Calculated properties

Q: What does CCSD(T)//ωB97X-D3(BJ) give for the NCl⁺ + Br + 2e⁻ channel in electron ionization of gaseous NClBr (remark: not checked against measurements)?
A: The reaction threshold energy from thermochemistry at 0 K is 12.17 eV.

Task: estimate the B2GP-PLYP-D3(BJ)//ωB97X-D3(BJ) result for the gas-phase dissociative electron attachment e⁻ + AlH2Ph → AlHPh + H⁻ (remark: not checked against measurements).
Answer: reaction threshold energy from thermochemistry at 0 K 3.04 eV

Q: What does r2SCAN-D4//ωB97X-D3(BJ) give for the gas-phase dissociative ionization e⁻ + C2H5Br → CH3CHBr + H⁺ + 2 e⁻ (parent molecule: bromoethane)?
A: The reaction threshold energy from thermochemistry at 0 K is 17.53 eV.

Task: estimate the r2SCAN-D4//ωB97X-D3(BJ) result for the gas-phase dissociative electron attachment e⁻ + SiHMeCl → SiHCl + CH3⁻ (remark: not checked against measurements).
Answer: reaction threshold energy from thermochemistry at 0 K 2.72 eV

Task: estimate the B2GP-PLYP-D3(BJ)//ωB97X-D3(BJ) result for the gas-phase dissociative electron attachment e⁻ + HONO → N(OH)⁻ + O (parent molecule: nitrous acid) (remark: not checked against measurements).
Answer: reaction threshold energy from thermochemistry at 0 K 5.54 eV

Task: estimate the r2SCAN-D4//ωB97X-D3(BJ) result for the gas-phase dissociative ionization e⁻ + Mo(NtBu)Br2 → MoBr2⁺ + NtBu + 2 e⁻ (remark: not checked against measurements).
Answer: reaction threshold energy from thermochemistry at 0 K 13.16 eV

Task: estimate the ωB97M-V//ωB97X-D3(BJ) result for the gas-phase DEA reaction IrO₂I₂ + e⁻ → IrO₂I + I⁻ (remark: not checked against measurements).
Answer: reaction threshold energy from thermochemistry at 0 K -2.51 eV

Task: estimate the ωB97M-V//ωB97X-D3(BJ) result for the gas-phase dissociative electron attachment e⁻ + ZnCl(Me-amd) → ZnCl + Me-amd⁻ (Me-amd: N,N'-dimethylacetamidinato) (remark: not checked against measurements).
Answer: reaction threshold energy from thermochemistry at 0 K 2.01 eV

Q: What does ωB97M-V//ωB97X-D3(BJ) give for the gas-phase dissociative ionization e⁻ + Si(nPr)F3 → Si(nPr)F2⁺ + F + 2 e⁻ (remark: not checked against measurements)?
A: The reaction threshold energy from thermochemistry at 0 K is 14.08 eV.

Q: What does r2SCAN-D4//ωB97X-D3(BJ) give for the gas-phase ion-pair formation e⁻ + SiF(OMe) → Si(OMe)⁺ + F⁻ + e⁻ (remark: not checked against measurements)?
A: The reaction threshold energy from thermochemistry at 0 K is 9.50 eV.

Q: What does ωB97M-V//ωB97X-D3(BJ) give for the gas-phase dissociative ionization e⁻ + P2 → P⁺ + P + 2 e⁻ (parent molecule: diphosphorus) (remark: not checked against measurements)?
A: The reaction threshold energy from thermochemistry at 0 K is 15.35 eV.

Task: estimate the CCSD(T)//ωB97X-D3(BJ) result for the gas-phase dissociative electron attachment e⁻ + AlCl2(OMe) → AlCl(OMe) + Cl⁻ (remark: not checked against measurements).
Answer: reaction threshold energy from thermochemistry at 0 K 1.51 eV

Q: What does PBE0-D3(BJ)//ωB97X-D3(BJ) give for the gas-phase dissociative ionization e⁻ + Hf(iPr)(OMe)3 → Hf(iPr)(OMe)2 + OCH3⁺ (rearranged) + 2 e⁻ (remark: not checked against measurements)?
A: The reaction threshold energy from thermochemistry at 0 K is 12.54 eV.

Q: What does CCSD(T)//ωB97X-D3(BJ) give for dissociative electron ionisation of an isolated SiO(OH) molecule into SiO⁺, neutral OH and 2 outgoing electrons (remark: not checked against measurements)?
A: The reaction threshold energy from thermochemistry at 0 K is 14.11 eV.

Task: estimate the PBE0-D3(BJ)//ωB97X-D3(BJ) result for the gas-phase DEA reaction ScFCl₂ + e⁻ → ScCl₂ + F⁻ (remark: not checked against measurements).
Answer: reaction threshold energy from thermochemistry at 0 K 3.47 eV

Q: What does ωB97M-V//ωB97X-D3(BJ) give for the gas-phase dipolar dissociation e⁻ + CoI(CO)₃ → CoI(CO)₂⁻ + CO⁺ + e⁻ (remark: not checked against measurements; a ground state's spin is unsure; spin-contaminated)?
A: The reaction threshold energy from thermochemistry at 0 K is 13.42 eV.

Q: What does B2GP-PLYP-D3(BJ)//ωB97X-D3(BJ) give for the gas-phase dissociative ionization e⁻ + GeF4(NCMe) → GeF4 + MeCN⁺ + 2 e⁻ (NCMe: acetonitrile) (remark: not checked against measurements)?
A: The reaction threshold energy from thermochemistry at 0 K is 12.38 eV.

Task: estimate the B2GP-PLYP-D3(BJ)//ωB97X-D3(BJ) result for the gas-phase dissociative ionization e⁻ + TaCl2(NMe2) → TaCl2⁺ + NMe2 + 2 e⁻ (remark: not checked against measurements; a ground state's spin is unsure).
Answer: reaction threshold energy from thermochemistry at 0 K 11.88 eV

Task: estimate the PBE0-D3(BJ)//ωB97X-D3(BJ) result for the electron-induced heterolytic cleavage WF₃Cl₂ → WF₃Cl⁺ + Cl⁻ in the gas phase (remark: not checked against measurements).
Answer: reaction threshold energy from thermochemistry at 0 K 8.38 eV

Q: What does r2SCAN-D4//ωB97X-D3(BJ) give for the CFCl₂⁺ + I + 2e⁻ channel in electron ionization of gaseous CFCl₂I?
A: The reaction threshold energy from thermochemistry at 0 K is 9.92 eV.

Q: What does PBE0-D3(BJ)//ωB97X-D3(BJ) give for the gas-phase dissociative ionization e⁻ + AlCl2(SMe) → AlCl(SMe)⁺ + Cl + 2 e⁻ (remark: not checked against measurements)?
A: The reaction threshold energy from thermochemistry at 0 K is 12.19 eV.

Task: estimate the r2SCAN-D4//ωB97X-D3(BJ) result for the gas-phase dissociative electron attachment e⁻ + EtCOOH → CH3CHC(O)OH + H⁻ (parent molecule: propionic acid) (remark: not checked against measurements).
Answer: reaction threshold energy from thermochemistry at 0 K 3.00 eV

Task: estimate the ωB97M-V//ωB97X-D3(BJ) result for the gas-phase ion-pair formation e⁻ + SiCl2(OiPr) → SiCl2⁻ + OiPr⁺ (rearranged) + e⁻ (remark: not checked against measurements).
Answer: reaction threshold energy from thermochemistry at 0 K 7.43 eV

Task: estimate the ωB97M-V//ωB97X-D3(BJ) result for the gas-phase ion-pair process e⁻ + Rh(NH₂)(OAc)₂ → Rh(OAc)₂⁺ + NH₂⁻ + e⁻ (remark: not checked against measurements; a ground state's spin is unsure).
Answer: reaction threshold energy from thermochemistry at 0 K 9.73 eV